First-principles data

When a dilute O solute in rock-salt NbC (Fm-3m) is calculated with r²SCAN, the enthalpy of solution of O substituting for C is -3.20 eV, the heat of solution of oxygen on the carbon sublattice at the solubility limit is 0.35 eV and the volume change per O atom substituting for C is 0.8 Å3.
We ran r²SCAN on CoAl$_{2}$Si$_{2}$ (C2/m) and found that its mean atomic volume is 14 Å^3/atom.
We ran a learned potential, on slabs that it relaxed and DFT didn't on La$_{5}$In$_{3}$ (I4/mcm) and found that its area-weighted surface energy of the Wulff shape (MLIP-relaxed slabs, no DFT relaxation) is 1.01 J m-2, its Wulff area fraction of the main facet family from slabs relaxed with a machine-learning potential but not with DFT is 36 %, its flatness of the Wulff construction from slabs optimized with a machine-learned interatomic potential and not with DFT is 1.083, its elongation of the equilibrium crystal shape from slabs relaxed with a machine-learned potential rather than DFT is 1 and its Wulff shape sphericity (MLIP-relaxed slabs, no DFT relaxation) is 0.98.
When PrAgZnAs2 (P3m1) is calculated with the study of doping limits (r2SCAN, against HSE06's band edges), the E$_{C}$ − E$_{F}$ at the n-type doping limit is 0.606 eV and the p-type pinning energy relative to the VBM is 0.25 eV.